{"formula": "rhombohedral VYN₂", "sg": "R3̄m", "xc": "HSE06 hybrid DFT", "E_f [eV per atom]": -1.26}